{"compound": "BeGeAs2", "space_group": "I-42d", "system": "carriers: holes", "method": "HSE06 with spin-orbit coupling where it matters, at 300 K", "density-of-states mass of the holes in HSE06 [mₑ]": 0.41}
{"compound": "AgAsIn2S2", "space_group": "I-4m2, No. 119", "method": "HSE06 with spin-orbit coupling where it matters, at 300 K", "density-of-states mass of the holes in HSE06 [mₑ]": 0.68}
{"compound": "tolovkite (IrSSb)", "space_group": "P213, No. 198", "method": "HSE06 with spin-orbit coupling where it matters, at 300 K", "density-of-states mass of the holes in HSE06 [mₑ]": 1.51}
{"compound": "Pb5Zr3Ti2O15", "space_group": "Cm", "method": "HSE06 with spin-orbit coupling where it matters, at 300 K", "density-of-states mass of the holes in HSE06 [mₑ]": 1.00}
{"compound": "ordered AgInSe1.5S0.5", "space_group": "C2, No. 5", "method": "HSE06 with spin-orbit coupling where it matters, at 300 K", "density-of-states mass of the holes in HSE06 [mₑ]": 0.59}
{"compound": "Zn2BeO3", "space_group": "Cmc21", "method": "HSE06 with spin-orbit coupling where it matters, at 300 K", "density-of-states mass of the holes in HSE06 [mₑ]": 2.34, "density-of-states mass of the electrons in HSE06 [mₑ]": 0.34}
{"compound": "GaAlN2", "space_group": "P3m1", "method": "HSE06", "density-of-states mass of the holes in HSE06 [mₑ]": 2.19, "complexity factor of the holes in HSE06": 1.6, "hole mass in HSE06, in the lightest direction [mₑ]": 1.30, "hole mass in HSE06, in the heaviest direction [mₑ]": 3.23, "least vertical distance from the holes' band to the next, near its edge, in HSE06 [eV]": 0.01, "assured complexity factor of the holes in HSE06": 1.6}
{"compound": "Ti8O13 (titanium oxide)", "space_group": "P-1, No. 2", "system": "carriers: holes", "method": "HSE06 with spin-orbit coupling where it matters, at 300 K", "remark": "without spin-orbit coupling", "density-of-states mass of the holes in HSE06 [mₑ]": 3.66}
{"compound": "rubidium metatitanate", "space_group": "Cmce, No. 64", "method": "HSE06 with spin-orbit coupling where it matters, at 300 K", "density-of-states mass of the holes in HSE06 [mₑ]": 23.84}
{"compound": "In3AsSe2S", "space_group": "Pmn21", "method": "HSE06 with spin-orbit coupling where it matters, at 300 K", "density-of-states mass of the holes in HSE06 [mₑ]": 2.27}
{"compound": "C2N2", "space_group": "Pbca", "method": "HSE06 with spin-orbit coupling where it matters, at 300 K", "density-of-states mass of the holes in HSE06 [mₑ]": 3.86, "density-of-states mass of the electrons in HSE06 [mₑ]": 2.18}
{"compound": "ordered PbZr0.75Ti0.25O3", "space_group": "Pm, No. 6", "method": "HSE06 with spin-orbit coupling where it matters, at 300 K", "density-of-states mass of the holes in HSE06 [mₑ]": 1.23}
{"compound": "chalcopyrite As2MgSn", "space_group": "I-42d, No. 122", "method": "HSE06", "density-of-states mass of the holes in HSE06 [mₑ]": 0.46, "complexity factor of the holes in HSE06": 0.9, "hole mass in HSE06, in the lightest direction [mₑ]": 0.40, "hole mass in HSE06, in the heaviest direction [mₑ]": 0.58, "least vertical distance from the holes' band to the next, near its edge, in HSE06 [eV]": 0.01, "assured complexity factor of the holes in HSE06": 0.9}
{"compound": "AsHgInSe", "space_group": "R3m, No. 160", "method": "HSE06 with spin-orbit coupling where it matters, at 300 K", "density-of-states mass of the holes in HSE06 [mₑ]": 0.31}
{"compound": "chalcopyrite ZnSiP2", "space_group": "I-42d", "method": "HSE06 with spin-orbit coupling where it matters, at 300 K", "density-of-states mass of the holes in HSE06 [mₑ]": 0.50}
{"compound": "OTeZr", "space_group": "P4/nmm, No. 129", "method": "HSE06", "density-of-states mass of the holes in HSE06 [mₑ]": 0.51, "complexity factor of the holes in HSE06": 1.3, "hole mass in HSE06, in the lightest direction [mₑ]": 0.32, "hole mass in HSE06, in the heaviest direction [mₑ]": 1.52, "least vertical distance from the holes' band to the next, near its edge, in HSE06 [eV]": 0.29, "assured complexity factor of the holes in HSE06": 1.3}
{"compound": "silver gallium telluride", "space_group": "I-42d, No. 122", "method": "HSE06 with spin-orbit coupling where it matters, at 300 K", "density-of-states mass of the holes in HSE06 [mₑ]": 0.36}
{"compound": "As2S6Sn", "space_group": "R3, No. 146", "method": "HSE06 with spin-orbit coupling where it matters, at 300 K", "density-of-states mass of the holes in HSE06 [mₑ]": 3.29}
{"compound": "In3GaP4", "space_group": "P-43m", "method": "HSE06", "density-of-states mass of the holes in HSE06 [mₑ]": 0.98, "complexity factor of the holes in HSE06": 2.2, "hole mass in HSE06, in the lightest direction [mₑ]": 0.58, "hole mass in HSE06, in the heaviest direction [mₑ]": 0.58, "least vertical distance from the holes' band to the next, near its edge, in HSE06 [eV]": 0.00, "assured complexity factor of the holes in HSE06": 2.2}
{"compound": "ordered Ga0.75Al0.25N", "space_group": "Pm, No. 6", "method": "HSE06", "density-of-states mass of the holes in HSE06 [mₑ]": 1.77, "complexity factor of the holes in HSE06": 1.4, "hole mass in HSE06, in the lightest direction [mₑ]": 1.00, "hole mass in HSE06, in the heaviest direction [mₑ]": 2.05, "least vertical distance from the holes' band to the next, near its edge, in HSE06 [eV]": 0.00, "assured complexity factor of the holes in HSE06": 1.4}